Ti2TaGe in Fm-3m, cubic; rVV10; mean density of states in a window of roughly ±0.2 eV centred on E_F 0.750 states/eV per atom; mean Fermi speed 3.349 10⁵ m/s